DFT results

pristine Ir(111), surface Ir atom (bonded to H and 9 Ir; 0.1 Å above the adsorbate-free surface's top heavy atom) beside the adsorbed product of the step Et* → CH2=CH2* + H* (earlier: Et is adsorbed alone), adsorbed at a surface density of 0.98 × 10¹⁴ per cm² / RPBE ΔSCF on r2SCAN+rVV10 geometries (remark: the product may have lower forms) / BE(Ir 4f7/2) relative to the Fermi edge with single-line experimental calibration 60.56 eV / ΔE_B(Ir 4f7/2) relative to the substrate line -0.25 eV